DFT results

At the HSE06 level, K2NiF4-type K2CoF4 (space group I4/mmm) shows a highest spin moment of any atom of 2.762 μB.
At the HSE03 level, A-type Ho₂O₃ (remark: not the ground state) shows a highest spin moment of any atom of 3.942 μB.
According to r2SCAN, the (110) surface plane of FePt₅Zn₄ (space group P4/mmm) (6.0 Å film) has a highest spin moment of any atom of 3.501 μB.
According to HSE06, a sheet of Mg₂MnI₆ (space group P3̄1m) (2 layers) has a highest spin moment of any atom of 4.540 μB.
At the r2SCAN level, SrMoF₆ (space group P312) shows a highest spin moment of any atom of 1.282 μB.
According to HSE06, Na3CoO2 (space group P42/mnm) has a highest spin moment of any atom of 1.869 μB.
According to HSE06, a (010) film of Cr₂O₃ (about 8 Å thick, with Mn for the outermost Cr) has a highest spin moment of any atom of 3.812 μB.
According to r2SCAN, CuAuF₅ (space group C2/c) has a highest spin moment of any atom of 0.771 μB.
According to r2SCAN, Sr₂RuRhO₆ (space group R3̄) has a highest spin moment of any atom of 1.609 μB.
According to LDA+U, GdTaO₄ (space group P2/c) has a highest spin moment of any atom of 6.859 μB.
According to r²SCAN+D3(BJ), a neutral native H interstitial in CsHSe (space group R3m) (36-atom cell) (remark: doubtful: differences from other cells or methods may come from unequal k-meshes, smearings or other settings) has a highest spin moment of any atom of 0.630 μB.
At the EV93 level, MgVI₄ (space group R3̄m) shows a highest spin moment of any atom of 2.669 μB.